First-principles data

formula  case  method  d_min(Co–Si), adsorbate Co to surface Si [angstrom]  shortest cobalt-cobalt bond from adsorbate to surface [angstrom]  d_min(N–Co), adsorbate N to surface Co [angstrom]  d_min(N–Si), adsorbate N to surface Si [angstrom]  maximum Co–N bond distance in the adsorbate [angstrom]  maximum C–N bond distance in the adsorbate [angstrom]
Co(Me-amd)2 adsorbed on Co/Si-terminated CoSi(100) precovered with 2.6 N(CH3)2 per nm²  1.56 nm² cell, Me-amd: N,N'-dimethylacetamidinate  rev-vdW-DF2  2.21  2.54  1.96  1.88  2.25  1.47